DFT results

At the r2SCAN meta-GGA level, a tetragonal MgCu$_{2}$GeSe$_{4}$(100) slab in I$\bar{4}$2m (14.3 Å slab) shows a valence band maximum below the vacuum level of 5.95 eV.
At the DFT (PBEsol) level, an arsenic-on-selenium substitution (As$_\text{Se}$) (site 1 of 2) in a sheet of In$_{2}$SSe$_{2}$ (1-in-8 replacement) (remark: doubtful) shows a valence band maximum below the vacuum level of 5.62 eV.
At the HISS+SOC level, the (010) surface of RbHg2InTe4 in I222 (13.2 Å film) shows a valence band maximum below the vacuum level of 6.08 eV.
According to HSEsol, the (11$\bar{2}$0) facet of trigonal magnesium lead tin selenide (MgPbSnSe$_{3}$) in P3m1 (8.3 Å slab) has a valence band maximum below the vacuum level of 5.21 eV.
At the rev-vdW-DF2 level, the (100) surface of BaAl2S4 in P4/nbm (11.5 Å film) shows a valence band maximum below the vacuum level of 6.30 eV.
According to DFT (PBEsol), the (11$\bar{2}$0) facet of rhombohedral nickel copper fluoride (NiCuF$_{6}$) in R$\bar{3}$ (4.9 Å slab) has a valence band maximum below the vacuum level of 8.90 eV.
According to mTASK, a monoclinic SrAuSbTe$_{3}$(010) slab in P2$_{1}$/m (6.6 Å slab) has a valence band maximum below the vacuum level of 4.38 eV.
At the HSEsol level, the (100) facet of tetragonal niobium vanadium oxide (NbVO$_{5}$) in P4/nmm (16.9 Å slab) shows a valence band maximum below the vacuum level of 8.48 eV.
At the r2SCAN meta-GGA level, a tetragonal ordered BeSe$_{0.5}$Te$_{0.5}$(110) slab in I$\bar{4}$2d (11.4 Å slab) shows a valence band maximum below the vacuum level of 5.86 eV.
According to r2SCAN meta-GGA, the (001) surface of BiAlO3 in Pcca (19.6 Å film) has a valence band maximum below the vacuum level of 5.86 eV.
At the r²SCAN+D3(BJ) level, a freestanding sheet of rhombohedral Al$_{2}$B$_{4}$N$_{5}$P in R3 (1-layer) (remark: doubtful) shows a valence band maximum below the vacuum level of 5.56 eV.
According to optPBE-vdW, a film with its surfaces parallel to the (010) planes of Ge$_{3}$O$_{4}$ (film thickness ~12 Å) has a valence band maximum below the vacuum level of 6.10 eV.
At the DFT (PBEsol) level, the (110) facet of orthorhombic cesium uranium gold telluride (CsUAuTe$_{3}$) in Cmcm (12.5 Å slab) shows a valence band maximum below the vacuum level of 4.07 eV.
At the rev-vdW-DF2 level, a neutral tellurium vacancy (V$_\text{Te}$) in a sheet of ordered InTe$_{0.5}$S$_{0.5}$ (cell size N$_{atoms}$ = 36) (remark: doubtful) shows a valence band maximum below the vacuum level of 5.83 eV.
According to DFT (PBEsol), a magnesium-on-phosphorus substitution (Mg$_\text{P}$) in a sheet of AgP$_{2}$VS$_{6}$ (1-in-4 replacement) (remark: not the ground state; doubtful) has a valence band maximum below the vacuum level of 5.67 eV.
At the HSEsol level, the (10$\bar{1}$1) facet of rhombohedral yttrium lutetium oxide (YLuO$_{3}$) in R$\bar{3}$ (9.3 Å slab) shows a valence band maximum below the vacuum level of 5.71 eV.